Q: What does rev-vdW-DF2 give for the saddle point for Cl migration into the Si/Ti-terminated (0001) surface of Ti₅Si₃ (between the most stable adsorbed and absorbed (≤ 2.15 Å deep) states of Cl, at 2.1 atoms/nm²)?
A: The lower of the two Cl vibrational frequencies perpendicular to the path (host atoms fixed) is 388 cm⁻¹ and the higher of the two Cl vibrational frequencies perpendicular to the path (host atoms fixed) is 389 cm⁻¹.